DFT results

Compound	Case	Functional	Remark	Binding energy Eb of the tungsten 4f7/2 level with respect to the Fermi energy after calibration to one experimental line [eV]	W 4f7/2 BE shift from the substrate signal [eV]	Initial-state contribution to the W 4f7/2 core-level shift relative to the substrate peak [eV]	Final-state term of ΔEB(W 4f7/2) relative to the substrate peak [eV]
clean W(110)	surface W atom (bonded to 10 W, and to N of the adsorbate; 0.1 Å above the adsorbate-free surface's top heavy atom; one of 4 alike) beside the adsorbed product of the step Ti(NMe2)4 → Ti(NMe2)3* + NMe2*, areal coverage of 0.88 per square nanometer	r2SCAN ΔSCF on r2SCAN+rVV10 geometries	its lab check passed, but had no case like this; the product may have lower forms	31.26	-0.13	0.02	-0.15